Simulation summary

crystal & case & method & remark & result \\
\hline
MoCl$_{5}$* → MoCl$_{4}$* + Cl* on Mo(321) precovered with 10.8 NH/nm² & 1.11 nm² cell & harmonic transition-state theory on RPBE//rev-vdW-DF2 & the saddle has no imaginary mode on a rigid slab; the layer rearranges into a higher form than its reference, and a lower one may exist; may be too fast, as any rise to the separated fragments isn't counted & log10 of the reactive sticking probability at 300 °C, assuming no blocking by the layer -0.1 \\
decomposition of adsorbed Al(CH$_{3}$)$_{3}$ to adsorbed Al(CH$_{3}$)$_{2}$ and adsorbed CH$_{3}$ on Rh(211) with 5.6 preadsorbed Cl atoms per nm² & 1.07 nm² cell & harmonic transition-state theory on optB88-vdW//rev-vdW-DF2 & the same calculation in rev-vdW-DF2 missed its lab check on clean surfaces' barriers; the saddle has no imaginary mode on a rigid slab; the layer rearranges into a higher form than its reference, and a lower one may exist; may be too fast, as any rise to the separated fragments isn't counted & log10 of the reactive sticking probability at 300 °C, assuming no blocking by the layer 0.0 \\
surface reaction CH$_{3}$CH(CH$_{3}$)OH_ads → CH$_{3}$C(CH$_{3}$)OH_ads + H_ads on Ir(111) with 7.8 × 10¹⁴ cm⁻² of preadsorbed Cl & 1.03 nm² cell & harmonic transition-state theory on r2SCAN+rVV10//rev-vdW-DF2 & the same calculation in rev-vdW-DF2 missed its lab check on clean surfaces' barriers; the barrier may be too high, as the path starts above the reactants' lowest state; the search may have missed a lower arrangement of the layer; the barrier may be too low, as DFT didn't follow the whole path; any barrier to entering the layer is left out; may be too fast, as any rise to the separated fragments isn't counted & log10 of the reactive sticking probability at 300 °C, assuming no blocking by the layer -4.6 \\
decomposition of adsorbed Ru(CH$_{2}$CHCHCH$_{2}$)(CO)$_{3}$ to adsorbed Ru(CH$_{2}$CHCHCH$_{2}$)(CO)$_{2}$ and adsorbed CO on Ru(0001) with 10.1 preadsorbed H atoms per nm² & 1.59 nm² cell & harmonic transition-state theory on rev-vdW-DF2 & this method missed its lab check on clean surfaces' barriers; the search may have missed a lower arrangement of the layer; may be too fast, as any rise to the separated fragments isn't counted & log10 of the reactive sticking probability at 300 °C, assuming no blocking by the layer 0.0 \\
dissociation of adsorbed Si$_{2}$Cl$_{6}$ into adsorbed SiCl$_{2}$SiCl$_{3}$ and adsorbed Cl on Ni-terminated δ-Ni$_{2}$Si(100), axes ordered b < a < c, at a CH$_{2}$CHCH$_{2}$ precoverage of 1.9 nm⁻² & 1.05 nm² cell & harmonic transition-state theory on rev-vdW-DF2 & this method missed its lab check on clean surfaces' barriers; any barrier to entering the layer is left out; the saddle is mainly another motion than the bond's breaking; may be too fast, as any rise to the separated fragments isn't counted & log10 of the reactive sticking probability at 300 °C, assuming no blocking by the layer -0.1 \\
SiH$_{3}$CH$_{3}$(ads) → SiH$_{2}$CH$_{3}$(ads) + H(ads) on Si-terminated CoSi$_{2}$(111), acac-precovered at 3.4 nm⁻² & 1.49 nm² cell, acac: acetylacetonate & harmonic transition-state theory on r2SCAN+rVV10//rev-vdW-DF2 & the same calculation in rev-vdW-DF2 missed its lab check on clean surfaces' barriers; the layer has a lower arrangement that the search missed & log10 of the reactive sticking probability at 300 °C, assuming no blocking by the layer -7.7 \\
reaction SiHCl3* → SiHCl2* + Cl* on Si-terminated IrSi(011) (axes b < a < c) precovered with 7.6 Cl per nm² & 1.57 nm² cell & harmonic transition-state theory on RPBE//rev-vdW-DF2 & the layer rearranges into a higher form than its reference, and a lower one may exist; may be too fast, as any rise to the separated fragments isn't counted & log10 of the reactive sticking probability at 300 °C, assuming no blocking by the layer -35.1 \\
adsorbed Al(C$_{2}$H$_{5}$)$_{3}$ splitting into adsorbed Al(C$_{2}$H$_{5}$)$_{2}$ and adsorbed C$_{2}$H$_{5}$ on the Al-terminated (110) facet of Al$_{3}$Ta, precovered with 7.2 CH$_{3}$ nm⁻² & 1.4 nm² cell & harmonic transition-state theory on optB88-vdW//rev-vdW-DF2 & the same calculation in rev-vdW-DF2 missed its lab check on clean surfaces' barriers; the layer has a lower arrangement that the search missed; only an estimate, as no saddle converged; may be too fast, as any rise to the separated fragments isn't counted & log10 of the reactive sticking probability at 300 °C, assuming no blocking by the layer -16.7 \\
reaction NiCp2* → Ni(cyclo[CCHCHCHCH])(Cp)* + H* on Ni/Si-terminated NiSi(111) precovered with 7.8 Ni per nm² & 1.54 nm² cell & harmonic transition-state theory on rev-vdW-DF2 & this method missed its lab check on clean surfaces' barriers; the barrier may be far too high, as the path may not begin at the reactant's lowest pose; may be too fast, as any rise to the separated fragments isn't counted & log10 of the reactive uptake coefficient per gas-surface collision at T = 300 °C 0.0 \\
surface reaction CpAl(N(CH$_{3}$)$_{2}$)2(ads) → CpAl(N(CH$_{3}$)$_{2}$)(ads) + N(CH$_{3}$)$_{2}$(ads) on Al/Ru-terminated RuAl(110) & - & harmonic transition-state theory on RPBE//rev-vdW-DF2 & - & log10 of the reactive uptake coefficient per gas-surface collision at T = 300 °C -6.6 \\